{"formula": "OH on the Si-terminated tetragonal WSi2(112) surface at an initial O coverage of 12.9 atoms/nm²", "case": "1.24 nm² of surface per periodic cell", "xc": "rev-vdW-DF2", "remark": "the surface itself rearranges; the layer rearranges into a higher form than its reference, and a lower one may exist; may include a further rebuilding of the surface", "shortest adsorbate-to-substrate O–Si bond distance [Å]": 1.62, "intramolecular O–H bond length of the adsorbed species [Å]": 0.97}